RuAl2 (Fddd), Na substituting for Al, 1 in 32 by r2SCAN+rVV10+SOC -> substitution energy E_sub 4.0 eV
thortveitite-type Sc2Ge2O7 (C2/m), C substituting for Ge, 1 in 6 by optB88-vdW (remark: doubtful: it includes the strain energy of another functional's geometry) -> substitution energy E_sub 2.5 eV
Ge13SiC2 (P1), As substituting for Ge (site 2 of 13), 1 in 26 by LDA (remark: doubtful: it includes the strain energy of another functional's geometry) -> substitution energy E_sub 0.4 eV
In7Sn2 (P-31m), Si substituting for Sn, 1 in 6 by r²SCAN (remark: doubtful) -> substitution energy E_sub 0.9 eV
GeCu2O4 (Fddd), Mo_Ge, 1 in 4 by HSE06 (remark: doubtful: it includes the strain energy of another functional's geometry) -> substitution energy E_sub 0.9 eV
CoTa2 (I4/mcm), Hf_Ta, 1 in 16 by r2SCAN+SOC -> substitution energy E_sub 0.2 eV
Ba4CaInAl5 (P-6m2), Si substituting for Al (4-fold site), 1 in 20 by r2SCAN+SOC (remark: doubtful: it includes the strain energy of another functional's geometry) -> substitution energy E_sub -0.2 eV
Y6Sb5Se (C2/m), As_Sb (site 2 of 3), 1 in 15 by PET-OMat-S (machine-learned potential) -> substitution energy E_sub -0.7 eV
WB (C2/c), Pt substituting for W, 1 in 14 by SevenNet-l3i5 (machine-learned potential) -> substitution energy E_sub 1.2 eV
ZnPt4La (Cmmm), Mg_Zn, 1 in 6 by HSE06 (remark: doubtful: it includes the strain energy of another functional's geometry) -> substitution energy E_sub -0.3 eV
Y2PTe (R3m), La_Y (3-fold site), 1 in 14 by r2SCAN+SOC (remark: doubtful: it includes the strain energy of another functional's geometry) -> substitution energy E_sub 0.1 eV
AgPdBaSb2 (Cmme), Ge_Sb (4-fold site), 1 in 12 by HSE06 -> substitution energy E_sub 0.5 eV
α′-Ag3In (Pm-3m), Ni substituting for Ag, 1 in 24 by PET-OMat-S (machine-learned potential) -> substitution energy E_sub 0.3 eV
ordered LaIr2As0.5P1.5 (P-4m2), Ge_As, 1 in 4 by r²SCAN -> substitution energy E_sub 0.1 eV
Pb2Ag5O6 (P-31m), Bi_Ag (3-fold site), 1 in 10 by LDA (remark: doubtful: it includes the strain energy of another functional's geometry) -> substitution energy E_sub 0.3 eV
VNb2Ta3C6 (P3m1), Ti_Ta (site 2 of 3), 1 in 12 by MACE-MPA-0 (machine-learned potential) -> substitution energy E_sub -0.9 eV
Hg3BeTe4 (P-43m), Al_Hg, 1 in 12 by PBEsol (remark: doubtful: two programs disagree under PBEsol) -> substitution energy E_sub -0.3 eV
NbSe2 (P63/mmc), Si substituting for Se (site 2 of 2), 1 in 32 by rVV10 (remark: doubtful) -> substitution energy E_sub 2.3 eV
W2Mo7Pt3 (Pm), Hf substituting for Mo (site 3 of 4), 1 in 14 by PET-MAD-S 1.6 (machine-learned potential) -> substitution energy E_sub -1.3 eV
Ga8AgMg2 (Cmmm), Ge_Ga (site 3 of 3), 1 in 24 by SOGGA (remark: doubtful: it includes the strain energy of another functional's geometry) -> substitution energy E_sub 0.2 eV
Nb2TiSi2 (P4/mbm), In_Si, 1 in 12 by optB88-vdW (remark: doubtful: it includes the strain energy of another functional's geometry) -> substitution energy E_sub 2.5 eV
CuAu2 (I4/mmm), Cd_Au, 1 in 18 by r2SCAN+rVV10 (remark: doubtful) -> substitution energy E_sub -0.3 eV
Ca2Cu4GeAs3 (C222), Sb substituting for As (4-fold site), 1 in 9 by r2SCAN+SOC (remark: doubtful: it includes the strain energy of another functional's geometry) -> substitution energy E_sub 0.4 eV
ordered In0.25Ga0.5Al0.25P (P-42m), Si_Ga, 1 in 8 by r²SCAN -> substitution energy E_sub 1.8 eV